We ran r²SCAN+U on LiNi3O4 in Cmmm and found that its enthalpy of formation is -1.36 eV atom⁻¹. When Ga$_2$BaSiSe$_6$ in P1, no. 1 is calculated with r²SCAN+rVV10, the enthalpy of formation is -1.05 eV atom⁻¹.